DFT results

According to r2SCAN + SOC + Boltzmann transport, Pd2In (space group Pnma) (remark: the same calculation in r2SCAN missed its lab check) has an electron mean free path in the a direction at 295 K, as the ρλ product over the electron-phonon resistivity of 9.23 nm, an electron mean free path λ along b at 295 K, from the ρλ product and the phonon-limited resistivity of 10.8 nm, an EMFP at 295 K, ∥ c (ρλ product / phonon-limited resistivity) of 13.5 nm, a current-weighted electron mean free path along the a axis at 295 K of 11.0 nm, a λe along b (current-weighted, T = 295 K) of 12.3 nm and a current-weighted average electronic mean free path in the c direction at 295 K of 15.5 nm.